{"compound": "orthorhombic Mg2FeO4", "space_group": "Cmmm, orthorhombic", "system": "parallel spin alignment", "method": "PBEsol", "net magnetic moment [μB per atom]": 0.29}
{"compound": "cubic HfZr3Co4Pd4In4", "space_group": "P-43m, cubic", "method": "r2SCAN", "net magnetic moment [μB per atom]": 0.44}
{"compound": "tetragonal Ti2Rh2CoCuAl2", "space_group": "P-4m2, tetragonal", "method": "PBEsol+SOC", "net magnetic moment [μB per atom]": 0.15}
{"compound": "C15 NpIr2", "method": "HSE06", "net magnetic moment [μB per atom]": 1.26}